[BEEF-vdW] Pd3Ni2AgIn2 (space group R3m): density of states within about 0.2 eV of the Fermi level = 0.613 states/eV per atom
[HSE12s] L12 Pt3Sn (space group Pm-3m), +2% uniaxial strain along [111]: density of states within about 0.2 eV of the Fermi level = 0.228 states/eV per atom, mean Fermi velocity = 3.913 10⁵ m/s, energy relative to the unstrained cell = 4.839 meV/atom, uniaxial stress, positive in tension = 4.742 GPa
[DFT-r2SCAN] Y3Fe2B2N3 (space group I4/mmm), spin-restricted: density of states within about 0.2 eV of the Fermi level = 0.446 states/eV per atom, energy relative to the ferromagnetic start = 432.0 meV per Fe atom
[DFT (LDA)] HgInAs (space group C2/m), ε = +2.4% along [001], all other strain components zero: density of states within about 0.2 eV of the Fermi level = 0.305 states/eV per atom
[DFT-PBEsol] Cu2Co3In3 (space group P-62m): density of states within about 0.2 eV of the Fermi level = 1.158 states/eV per atom, spin polarisation near the Fermi level = -64.87 %, largest spin moment on one atom = 1.039 μB
[r²SCAN+SOC] Nb2As2P (space group Cm): density of states within about 0.2 eV of the Fermi level = 0.629 states/eV per atom
[rev-vdW-DF2] MgHf2C (space group R3m): density of states within about 0.2 eV of the Fermi level = 0.625 states/eV per atom, mean Fermi velocity = 3.326 10⁵ m/s
[PBEsol+SOC] BaLaRu2O6 (space group P4/mmm): density of states within about 0.2 eV of the Fermi level = 0.642 states/eV per atom, largest spin moment on one atom = 0.862 μB, largest orbital moment on one atom, in size = 0.007 μB